DFT results

DFT-r2SCAN gives Ni5PdPt6 [Cmmm] a saturation magnetisation μ_0M_s of 0.51 T and an electron spin polarisation at εF of -57 %.

r2SCAN+rVV10 predicts that rhombohedral rubidium sodium thallium bromide (Rb4NaTl3Br8) [No. 166] has an ab-plane hole mass of 2.6 m0 and a c-axis hole mass mh,c of 5.4 m0.

DFT-r2SCAN gives Ti3Zn [I4/mmm] a plasma energy of 2.68 eV, a √⟨v_F²⟩ of 2.29 ×10⁵ m/s, an electrical resistivity times electron MFP of 17.2 ×10⁻¹⁶ Ω m², a min. plasma freq. of 2.25 eV, a maximum plasma energy ħω_p of 2.87 eV and a product of bulk resistivity and mean free path (ρ0λ) along the optimal axis of 15.2 ×10⁻¹⁶ Ω m².

DFT-r2SCAN gives orthorhombic Zr-Ti-Ga compound Zr3TiGa2 [No. 65] a Vzz(Ti) of -1.00 ×10²¹ V/m², a ηQ(Ti) of 0.08, an absolute value of eQV_zz/h at the titanium nucleus of 5.99 MHz, a highest Ti NQR frequency of 1.28 MHz, a Vzz(Ga) of 2.22 ×10²¹ V/m² and a ηQ(Ga) of 0.26.